Calculated properties

According to r²SCAN+rVV10, AuTeCl7 (space group P-1) has an occupied Cl 3p band center relative to the valence band maximum of -2.03 eV. According to r²SCAN+rVV10, rhombohedral Tl4Ac3ScS8 (thallium actinium scandium sulfide) (space group #166) has an occupied Ac 5f band center relative to the valence band maximum of -3.13 eV, an occupation n_3p per S atom of 4.7 and an occupied S 3p band center relative to the valence band maximum of -2.19 eV.